Simulation summary

According to DFT (PBEsol), Pb on the Sn site in ZnSnPSb (space group I2$_{1}$2$_{1}$2$_{1}$) (on 1 of 8 sublattice sites) has a ΔE$_{sub}$ of 0.62 eV.

At the r²SCAN+rVV10 level, neutral O in an interstitial position in Fe$_{6}$PdNi$_{5}$ (space group Cmmm) (36-atom simulation cell, with respect to the elemental phases) (remark: doubtful) shows a defect formation enthalpy ΔH$_{f}$ of 0.90 eV.

At the TM level, a neutral Te monovacancy (site 3 of 3) in MgZn$_{2}$Te$_{3}$ (space group Cmc2$_{1}$) (24 atoms per supercell) shows a calculated largest E$_{g}$ near the Fermi energy of 1.173 eV and a calculated energy gap between occupied and unoccupied states of 1.173 eV.

According to DFT (PBEsol), PtZn$_{4}$Co$_{4}$ (space group Cm) has a magnetization M of 0.57 μ_B/atom.

According to DFT (PBEsol), a neutral V vacancy in MgVSiO5 (space group Cc) (32-atom cell, from the pure elements) has a defect formation enthalpy ΔH$_{f}$ of 7.27 eV.

According to DFT (r2SCAN), Bi on the Si site in Ti$_{2}$SiN (space group P6$_{3}$/mmc) (on 1 of 8 sublattice sites) has a ΔE$_{sub}$ of 2.37 eV.

At the DFT (r2SCAN) level, a neutral H monovacancy in Rb$_{2}$ZnAsH (space group P2$_{1}$/m) (30 atoms per supercell) shows a M$_{tot}$ per cell of 1 Bohr magnetons and a highest spin moment of any atom of 0.083 Bohr magnetons.

At the DFT (PBEsol) level, neutral N in an interstitial position in Pd$_{4}$GaAl$_{3}$ (space group R3) (32 atoms per supercell) shows an electronic density of states near the Fermi level (within about 0.4 eV) of 0.232 states/eV per atom.

At the hybrid DFT (HSE06) level, NiPd$_{5}$Fe$_{2}$ (space group I4/mmm) (remark: doubtful: it includes the strain energy of another functional's geometry) shows a formation energy referenced to the Pm-3m phases of Ni$_{3}$Fe and Pd$_{3}$Fe of 13.30 meV atom⁻¹.

At the DFT (r2SCAN) level, a neutral Se monovacancy (site 1 of 5) in Zn$_{6}$Se$_{5}$Te (space group Cm) (36-atom simulation cell, with respect to the elemental phases) shows a defect formation enthalpy ΔH$_{f}$ of 3.79 eV.

According to HSE06+D3, Be$_{3}$Se$_{2}$S (space group C2/m) has a B$_{0}$ of 33 GPa.

At the DFT (PBEsol) level, LiMn$_{3}$Pt$_{4}$Sn$_{4}$ (space group P-43m) shows a volume per atom of 19.2 Å3/atom.

According to r²SCAN+rVV10, a (010)-oriented LaY$_{5}$Sb$_{6}$ surface (space group C2/m) (6.5 Å thick) has a work function of 4.03 eV.

According to DFT-LDA, a (100)-oriented surface of barium trisulfide (BaS$_{3}$) (space group Aea2) (13.7 Å thick) has a CBM depth below vacuum of 3.46 eV.

At the r²SCAN+D4 level, a (100)-oriented RbCuFCl$_{2}$ surface (space group I4/mcm) (10.9 Å thick) (remark: doubtful: the k-mesh, or the interpolation on it, may be too coarse) shows an electronic density of states near the Fermi level (within about 0.2 eV) of 0.226 states/eV per atom.

According to hybrid DFT (HSE06), a (010)-oriented InAl$_{3}$P$_{2}$As$_{2}$ surface (space group Cm) (8.0 Å thick) has an ionization potential (IP) of 5.95 eV.